1. O_i defect in amorphous In-Ga oxide, cation ratio In:Ga = 1:1, charge 0, as a peroxide ion, with O bonded to In at 2.26 Å, In at 2.31 Å, In at 2.41 Å, and O bonded to In at 2.16 Å, In at 2.30 Å: DFT-r2SCAN (remark: a learned potential made the glass) O-O bond length 1.465 Å, highest harmonic wavenumber of the defect's atoms, with the host held 908 cm-1, mean Bader charge of that O -0.71 e
2. an interstitial O2 molecule in amorphous Ga-Zn oxide (Ga:Zn = 5:1), charge -2, as a peroxide ion, with O bonded to Ga at 1.89 Å, and O bonded to Ga at 1.94 Å, Zn at 2.16 Å: DFT-r2SCAN (remark: a learned potential made the glass) O-O bond length 1.510 Å, highest harmonic wavenumber of the defect's atoms, with the host held 837 cm-1, mean Bader charge of that O -0.70 e